Computed values

solid Os(C16H20) (C16H20 has SMILES CC(C)(c1ccc[cH-]1)C(C)(C)c1ccc[cH-]1), molecular crystal, space group P21/c, 12 formula units per primitive cell, hypothetical packing copied from the Ru analogue; rev-vdW-DF2; average Os–C bond length 2.185 Å; nearest C–H distance between neighboring molecules 2.60 Å; shortest H···H contact between neighboring molecules 2.08 Å; shortest C···C contact between neighboring molecules 3.33 Å; nearest Os–C distance between neighboring molecules 4.09 Å